DFT results

Compound; Space group; System; Theory; Remark; Result
zircon-type ScVO4; -; -; an independent-particle absorption spectrum (r2SCAN, shifted to HSE06's gap); -; "optical absorption edge taken at α = 1 μm⁻¹ 4.66 eV; electronic contribution to the relative permittivity at the independent-particle level 4.65; independent-particle birefringence Δn in the long-wavelength limit 0.165; n(0) (IPA) 2.16; refractive-index anisotropy Δn at 589 nm (when below the direct energy gap) 0.181; refractive index at 589 nm (for photon energies below the direct gap) 2.22"
Sn(NH2)I; Immm; -; r2SCAN with independent particles and optB86b-vdW's gap, where absorption reaches 1 per μm; -; optical absorption edge taken at α = 1 μm⁻¹ 1.27 eV
SnTa2O6; C2/c; gap: G0W0, wavelength: 589, thickness: 500; r2SCAN+rVV10 with independent particles and G0W0's gap, where absorption reaches 1 per μm; by direct transitions alone, 0.10 eV above the indirect gap; optical absorption edge taken at α = 1 μm⁻¹ 3.81 eV
Ba3In2O6; I4/mmm; -; r2SCAN with independent particles and G0W0's gap, where absorption reaches 1 per μm; by direct transitions alone, 0.62 eV above the indirect gap; optical absorption edge taken at α = 1 μm⁻¹ 3.05 eV
CdIn2S4; P-3m1; -; r2SCAN with independent particles and r2SCAN's gap, where absorption reaches 1 per μm; by direct transitions alone, 0.58 eV above the indirect gap; optical absorption edge taken at α = 1 μm⁻¹ 1.43 eV
SiBr2; Pnma; gap: HSE06, wavelength: 282, thickness: 500; r2SCAN with independent particles and HSE06's gap, where absorption reaches 1 per μm; -; optical absorption edge taken at α = 1 μm⁻¹ 2.65 eV
SbSBr; P21/m; gap: own, wavelength: 589, thickness: 500; r2SCAN+D4 with independent particles and r2SCAN+D4's gap, where absorption reaches 1 per μm; by direct transitions alone, 0.51 eV above the indirect gap; optical absorption edge taken at α = 1 μm⁻¹ 2.26 eV
RbKNa2Te4; P-6m2; -; an independent-particle absorption spectrum (r2SCAN, shifted to HSE06's gap); -; "optical absorption edge taken at α = 1 μm⁻¹ 3.27 eV; electronic contribution to the relative permittivity at the independent-particle level 4.45; difference in optical absorption threshold between polarizations 0.70 eV; calculated absorption onset relative to the band gap 2.45 eV"
In2TeSe2; I41md; -; r2SCAN+rVV10 with independent particles and r2SCAN+rVV10's gap, where absorption reaches 1 per μm; -; optical absorption edge taken at α = 1 μm⁻¹ 1.83 eV
Ag2BeGeTe4; I-4; gap: HSE06, wavelength: 589, thickness: 500; r2SCAN+rVV10 with independent particles and HSE06's gap, where absorption reaches 1 per μm; by direct transitions alone, 0.35 eV above the indirect gap; optical absorption edge taken at α = 1 μm⁻¹ 1.36 eV
Ba15Be4O12Te7; P-3m1; -; r2SCAN with independent particles and HSE06's gap, where absorption reaches 1 per μm; -; optical absorption edge taken at α = 1 μm⁻¹ 1.74 eV